tetragonal MnCl2 (I-42d) was studied in r²SCAN, where its mass density equals 2.51 g/cm³, its decomposition energy (negative if stable) equals 60 meV per atom and its E_coh equals 3.50 eV per atom. In experiments on MnCl2 (R-3m), the density is 2.98 g/cm³ (given as specific gravity) and the cohesive energy is 3.5 eV per atom (heats of formation).